Compound  Symmetry  Case  Method  Remark  Result
MoSeTe  -  two-dimensional crystal, 2L, θ = 180°, Te atop Se  LDA  doubtful  EA 4.96 eV
Cs2TlInCl6  Fm-3m  superlattice with 1/1 periodicity  HSEsol  -  calculated band gap E_g 3.34 eV
PtSe2  -  sheet, two layers, parallel, Se over a deeper Se  LDA  -  ionization potential (IP) 4.95 eV
AlVS4  P2/m  -  PBE+D3(BJ)  -  enthalpy of formation -0.87 eV per atom
Fe2NiPtB4  Pm  superlattice with 1/1 periodicity  PET-OMat-S (machine-learned potential)  -  volume 8.7 Å³/atom
CdMgZn2Se2S2  P-42m  superlattice with 2/2 periodicity  PET-MAD-S 1.6 (machine-learned potential)  -  single-crystal elastic constant C44 32.90 GPa; Hill-averaged Poisson ratio 0.325; polycrystalline P-wave velocity 4.595 km s⁻¹; speed of sound (shear waves, polycrystal) 2.341 km s⁻¹; θ_D^el 273.5 K
CuAl2S4  -  sheet, two layers, parallel, S over Cu  PBEsol+D3(BJ)  doubtful  electron work function 6.64 eV
AgAuPdSn  Pmn21  -  MACE-MPA-0 (machine-learned potential)  -  Voigt–Reuss–Hill shear modulus 17.44 GPa; Young's modulus E in the Hill approximation 49.28 GPa; Γ-point frequency of the computational cell's topmost phonon branch 139.1 1/cm; Hill-averaged Poisson ratio 0.413; polycrystalline P-wave velocity 3.127 km s⁻¹; speed of sound (shear waves, polycrystal) 1.206 km s⁻¹